Simulation summary

Formula; Case; Theory; Remark; Result
second intermediate in the aqueous cleavage of the Si-N bond of Si(OSiH3)3-NHSiH3 (a cluster model of silicon oxynitride) by HF2⁻; "3 further explicit waters, etchant at 1 mol/L, associative path; at this point: adduct"; B3LYP-D4/C-PCM; -; "Si(central)–N(leaving) bond length 1.948 Å; new-bond length d(Si–F) 1.729 Å; bond angle between the newly attached and departing groups 178 degrees"
SiF₃-N(SiH₃)₂ in an aqueous medium; pre-attack state, target bond denoted by the dash; B3LYP-D4/C-PCM; -; Si(central)–N(leaving) bond length 1.675 Å
first transition state in the aqueous cleavage of the Si-N bond of Si(OH)3-N(SiH3)2 (a cluster model of silicon nitride) by water; "3 further explicit waters, in pure water, associative path; at this point: Si-O forms and 2 H transfers"; B3LYP-D4/C-PCM; -; "Si(central)–N(leaving) bond length 1.766 Å; imaginary frequency magnitude 639 1/cm; incipient Si–O bond length 1.820 Å; ∠(incoming group···central atom–leaving group) 91 degrees"
third intermediate in the aqueous cleavage of the Si-N bond of SiF3-N(SiH3)2 (a cluster model of silicon nitride) by H2SO4; "3 further explicit waters, etchant at 1 mol/L, its parts already together, associative path; at this point: adduct"; B3LYP-D4/C-PCM; -; "Si(central)–N(leaving) bond length 1.967 Å; new-bond length d(Si–O) 1.657 Å; bond angle between the newly attached and departing groups 88 degrees"
transition state of the gas-phase reaction Si(CH3)3(N(CH3)2) + Si(NH2)4 → Si(CH3)3(NH2) + Si(NH2)3(N(CH3)2); "singlet path, step 1 of 2; second reactant: a molecular model of an amino group; surface modeled: silicon nitride"; ωB97X-D3(BJ); -; "r(Si–N) for the longer of the bonds formed in the reaction 2.57 Å; Mayer bond order of the longer Si-N bond formed in the reaction 0.17"
first activated complex formed when an aqueous OH⁻ ion breaks the silicon–nitrogen bond of the SiBN model compound Si(OH)₃-NHBH₂; "3 further explicit waters, etchant at 1 mol/L, associative path; at this point: Si-O forms"; B3LYP-D4/C-PCM; -; "Si(central)–N(leaving) bond length 1.775 Å; imaginary frequency magnitude 218 1/cm; incipient Si–O bond length 2.316 Å; ∠(incoming group···central atom–leaving group) 176 degrees"
sixth intermediate in the aqueous cleavage of the Si-N bond of Si(NH2)3-NHSiH3 (a cluster model of silicon nitride) by acid hydrolysis with H3O⁺; "3 further explicit waters, etchant at 1 mol/L, associative path; at this point: adduct"; B3LYP-D4/C-PCM; -; Si(central)–N(leaving) bond length 2.031 Å
SiH(CH₃)₃ + N₂H₄ → Si(CH₃)₃(NHNH₂) + H₂ (gas-phase protonolysis); -; ωB97X-D3(BJ); -; "length of the new silicon–nitrogen bond in the first reaction product 1.74 Å; Mayer bond order of the new Si-N bond in the first product 1.11; Hirshfeld charge of Si in the first product 0.41 e; length of the new H-H bond in the second product 0.76 Å; H–H Mayer bond order (newly formed bond, second product) 1.00"
intermediate 1 for Si-N cleavage of SiF₃-NHSiH₃ (Si3N4 cluster model) by H₃PO₄ in aqueous solution; "3 further explicit waters, etchant at 1 mol/L, associative path; at this point: adduct"; B3LYP-D4/C-PCM; -; "Si(central)–N(leaving) bond length 1.708 Å; new-bond length d(Si–O) 1.704 Å; bond angle between the newly attached and departing groups 124 degrees"
the fourth transition state in the aqueous cleavage of the Si-N bond of Si(NH2)(OH)2-NHSiH3 (a cluster model of silicon nitride) by water; "3 further explicit waters, in pure water, associative path; at this point: Si-N breaks"; B3LYP-D4/C-PCM; -; "Si(central)–N(leaving) bond length 2.359 Å; imaginary frequency magnitude 156 1/cm"
third transition state in the aqueous cleavage of the Si-N bond of Si(NH2)3-NH2 (a cluster model of silicon nitride) by H3PO4 with H3O⁺; "3 further explicit waters, etchant at 1 mol/L, its parts already together, associative path; at this point: Si-O forms"; B3LYP-D4/C-PCM; -; "Si(central)–N(leaving) bond length 1.930 Å; imaginary frequency magnitude 112 1/cm; incipient Si–O bond length 2.365 Å; ∠(incoming group···central atom–leaving group) 90 degrees"
first intermediate in the aqueous cleavage of the Si-N bond of Si(OH)3-NHBH2 (a cluster model of SiBN) by HF with H3O⁺; "3 further explicit waters, etchant at 1 mol/L, its parts already together, associative path; at this point: adduct"; B3LYP-D4/C-PCM; -; "Si(central)–N(leaving) bond length 1.749 Å; new-bond length d(Si–F) 1.685 Å; bond angle between the newly attached and departing groups 96 degrees"
first transition state for Si-N bond cleavage by HF with H₃O⁺ in the SiCN cluster model Si(OH)₃-NHCH₃ in water; "3 further explicit waters, etchant at 1 mol/L, its parts already together, associative path; at this point: Si-F forms and H transfer"; B3LYP-D4/C-PCM; -; "Si(central)–N(leaving) bond length 1.868 Å; imaginary frequency magnitude 178 1/cm; incipient Si–F bond length 2.389 Å; ∠(incoming group···central atom–leaving group) 173 degrees"
fifth intermediate in the aqueous cleavage of the Si-N bond of Si(NH2)2F-NHSiH3 (a cluster model of silicon nitride) by water; "6 further explicit waters, in pure water, associative path; at this point: adduct"; B3LYP-D4/C-PCM; -; "Si(central)–N(leaving) bond length 2.011 Å; new-bond length d(Si–O) 1.604 Å; bond angle between the newly attached and departing groups 93 degrees"
the first intermediate in the aqueous cleavage of the Si-N bond of SiF3-NHSiH3 (a cluster model of silicon nitride) by H3PO4 with H3O⁺; "3 further explicit waters, etchant at 1 mol/L, its parts already together, associative path; at this point: adduct"; B3LYP-D4/C-PCM; -; "Si(central)–N(leaving) bond length 1.702 Å; new-bond length d(Si–O) 1.832 Å; bond angle between the newly attached and departing groups 89 degrees"
the second transition state in the aqueous cleavage of the Si-N bond of Si(NH2)2F-NHSiH3 (a cluster model of silicon nitride) by HF2⁻; "1 further explicit water, etchant at 1 mol/L, associative path; at this point: 2 H transfers"; B3LYP-D4/C-PCM; -; "Si(central)–N(leaving) bond length 1.745 Å; imaginary frequency magnitude 937 1/cm"
transition state of the gas-phase reaction Si(CH3)3(N(CH3)2) + Si(OH)(OSiH3)3 → Si(OH)(CH3)3 + Si(OSiH3)3(N(CH3)2); "singlet path; second reactant: a molecular model of a lone silanol; surface modeled: silica"; ωB97X-D3(BJ); -; "breaking Si–N bond length 2.01 Å; MBO of the breaking Si–N bond 0.64; breaking Si–O bond length 1.84 Å; MBO of the breaking Si–O bond 0.71; d(Si–O) of the forming bond 1.92 Å; Mayer bond index for the forming Si-O bond 0.60"
the second transition state in the aqueous cleavage of the Si-N bond of Si(NHSiH3)(OH)2-NHSiH3 (a cluster model of silicon nitride) by HF; "3 further explicit waters, etchant at 1 mol/L, associative path; at this point: Si-N breaks"; B3LYP-D4/C-PCM; -; "Si(central)–N(leaving) bond length 2.660 Å; imaginary frequency magnitude 74 1/cm"
first intermediate in the aqueous cleavage of the Si-N bond of Si(NHSiH3)F2-NHSiH3 (a cluster model of silicon nitride) by acid hydrolysis with H3O⁺; "3 further explicit waters, etchant at 1 mol/L, associative path; at this point: adduct"; B3LYP-D4/C-PCM; -; "Si(central)–N(leaving) bond length 1.860 Å; new-bond length d(Si–O) 1.725 Å; bond angle between the newly attached and departing groups 112 degrees"
third transition state of OH⁻ attack on the silicon nitride model cluster Si(NHSiH₃)(OH)₂-NHSiH₃ in aqueous solution (Si–N cleavage pathway); "3 further explicit waters, etchant at 1 mol/L, associative path; at this point: Si-N breaks and H transfer"; B3LYP-D4/C-PCM; -; "Si(central)–N(leaving) bond length 2.345 Å; imaginary frequency magnitude 110 1/cm"
the third transition state in the aqueous cleavage of the Si-N bond of Si(NH2)3-NHBH2 (a cluster model of SiBN) by H3PO4; "3 further explicit waters, etchant at 1 mol/L, associative path; at this point: Si-N breaks"; B3LYP-D4/C-PCM; -; "Si(central)–N(leaving) bond length 2.434 Å; imaginary frequency magnitude 150 1/cm"
gas-phase reaction NH3 + cyclo[NHSiH2NHSiH2] → NH2SiH2NHSiH2NH2; "second reactant: a molecular model of a silazane ring of two Si; surface modeled: silicon nitride"; ωB97X-D3(BJ); a structure keeps a stray imaginary mode; "length of the silicon–nitrogen bond that reacts in the second reactant 1.73 Å; Si–N Mayer bond order in the second reactant (reacting bond) 1.05; second reactant's Hirshfeld charge on the reaction-site silicon atom 0.42 e"
second intermediate in the aqueous cleavage of the Si-N bond of SiF3-NH2 (a cluster model of silicon nitride) by HF with H3O⁺; "3 further explicit waters, etchant at 1 mol/L, its parts already together, associative path; at this point: adduct"; B3LYP-D4/C-PCM; -; "Si(central)–N(leaving) bond length 1.925 Å; new-bond length d(Si–O) 1.900 Å; bond angle between the newly attached and departing groups 88 degrees"
gaseous Si(NMe2)3(O2CH); -; PBE0-D3(BJ); -; "coordination bond length Si-N, central atom to ligand 1.699 Å; shortest Si-O distance, centre to ligand 1.712 Å; longest Si-O bond length, centre to ligand 3.089 Å; central Si atomic charge from intrinsic atomic orbitals 1.56 e; central-atom Si charge from Bader charge analysis 3.18 e"
the fourth transition state in the aqueous cleavage of the Si-N bond of SiF3-NHSiH3 (a cluster model of silicon nitride) by H3PO4 with H3O⁺; "3 further explicit waters, etchant at 1 mol/L, its parts already together, associative path; at this point: Si-N breaks and H transfer"; B3LYP-D4/C-PCM; -; "Si(central)–N(leaving) bond length 3.293 Å; imaginary frequency magnitude 43 1/cm"
transition state of the gas-phase reaction Si(CH3)2(N(CH3)2)2 + Si(NH2)4 → Si(CH3)2(NH2)(N(CH3)2) + Si(NH2)3(N(CH3)2); "singlet path, step 1 of 2; second reactant: a molecular model of an amino group; surface modeled: silicon nitride"; ωB97X-D3(BJ); -; "Si-N distance (shorter bond that the reaction breaks) 1.81 Å; Si-N Mayer bond order (shorter bond that the reaction breaks) 0.99; Si-N distance (longer bond that the reaction breaks) 1.82 Å; Si-N Mayer bond order (longer bond that the reaction breaks) 0.83; silicon–nitrogen distance of the shorter bond formed during the reaction 2.39 Å; silicon–nitrogen Mayer bond order for the shorter bond formed during the reaction 0.28"
transition state of the gas-phase reaction HN(CH3)2 + SiCl(OSiH3)3 → HCl + Si(OSiH3)3(N(CH3)2); "singlet path, step 1 of 2; second reactant: a molecular model of a chloride; surface modeled: silica"; ωB97X-D3(BJ); -; "Si-N internuclear distance for the bond formed in going from reactants to products 1.95 Å; MBO of the Si–N bond that forms in the reaction 0.75"
third intermediate in the aqueous cleavage of the Si-N bond of Si(NHSiH3)2F-NHSiH3 (a cluster model of silicon nitride) by HF with acetic acid; "3 further explicit waters, etchant at 1 mol/L, its parts already together, associative path; at this point: adduct"; B3LYP-D4/C-PCM; -; Si(central)–N(leaving) bond length 1.867 Å
first transition state (TS1) for breaking the Si-N bond of the Si3N4 model cluster Si(NH₂)₂F-NHSiH₃ with HF in water; "1 further explicit water, etchant at 1 mol/L, associative path; at this point: Si-F forms"; B3LYP-D4/C-PCM; -; "Si(central)–N(leaving) bond length 1.688 Å; imaginary frequency magnitude 90 1/cm; incipient Si–F bond length 2.788 Å; ∠(incoming group···central atom–leaving group) 82 degrees"
first transition state in the aqueous cleavage of the Si-N bond of Si(NH2)2(OH)-NHSiH3 (a cluster model of silicon nitride) by water; "3 further explicit waters, in pure water, associative path; at this point: Si-O forms"; B3LYP-D4/C-PCM; -; "Si(central)–N(leaving) bond length 1.733 Å; imaginary frequency magnitude 109 1/cm; incipient Si–O bond length 2.321 Å; ∠(incoming group···central atom–leaving group) 82 degrees"
intermediate in the aqueous cleavage of the Si-N bond of Si(NHSiH3)(OH)2-NHSiH3 (a cluster model of silicon nitride) by H3PO4; "3 further explicit waters, etchant at 1 mol/L, associative path; at this point: adduct"; B3LYP-D4/C-PCM; -; Si(central)–N(leaving) bond length 1.995 Å
the first intermediate in the aqueous cleavage of the Si-N bond of SiF-NH at a corner of the cage Si4(NH)6, whose other corners bear H (a cluster model of silicon nitride) by H3PO4; "3 further explicit waters, etchant at 1 mol/L, associative path; at this point: adduct"; B3LYP-D4/C-PCM; -; "Si(central)–N(leaving) bond length 1.731 Å; new-bond length d(Si–O) 1.787 Å; bond angle between the newly attached and departing groups 95 degrees"